Computed values

We ran r2SCAN meta-GGA on HfN (Fm-3m) (in tension along [111], other stresses relaxed) (remark: past the first instability in r2SCAN) and found that its ε_trans (⊥ load, ⊥ [1-10]) at ε_axial = +20% is -3.9 %, its ε_trans (⊥ load, ⊥ [1-10]) at ε_axial = +22.5% is -4.0 %, its ε_trans (⊥ load, ⊥ [1-10]) at ε_axial = +25% is -4.1 %, its ε_trans (⊥ load, ⊥ [1-10]) at ε_axial = +27.5% is -4.2 %, its ε_trans (⊥ load, ⊥ [1-10]) at ε_axial = +30% is -4.2 % and its ε_trans (⊥ load, ⊥ [1-10]) at ε_axial = +32.5% is -4.2 %. We ran spin-polarized r2SCAN+rVV10 on geometries relaxed without spin on a ferroelectric Pca2_1 Hf0.5Zr0.5O2(001) film sandwiched between Ta-terminated TaN(111) electrodes under short-circuit conditions (8 cation planes thick, ordered alloy, rock-salt TaN strained to fit the film, abrupt single-domain model, polarization counted from cubic fluorite, with 1/2 F added for each outermost cation at its top interface, polarized toward the top interface) (remark: the same calculation in HSE06 missed its lab check; an electrode reconstructed) and found that its Φn (P pointing away from the interface) is 0.99 eV, its Φn (P pointing toward the interface) is 0.79 eV, its hole barrier height for polarization directed away from the interface is 3.63 eV and its Schottky barrier for holes ΦBp (P toward the contact) is 3.83 eV. When an N vacancy with added H and F near the interface of Si3N4 on the polar faces of GaN (1.4 Å into the GaN from interface 1, the Ga face, (0001), of GaN against Si3N4) is calculated with TASK (remark: one site in one model; the same calculation in HSE06 missed its lab check), the (+3/+1) charge transition level above the VBM of GaN is 1.74 eV. When H elimination from adsorbed SiH4 to adsorbed SiH3 on Si-terminated PtSi(011) (lattice axes b < a < c) carrying 6.3 Cl/nm² (1.58 nm² cell) is calculated with harmonic transition-state theory on RPBE//rev-vdW-DF2 (remark: the surface itself rearranges; the reactant is unbound in this method, so this means little), the log10 k_fwd (s⁻¹) at 200 °C is 1.4, the log10 k_fwd (s⁻¹) at 300 °C is 3.0 and the log10 k_fwd (s⁻¹) at 400 °C is 4.1.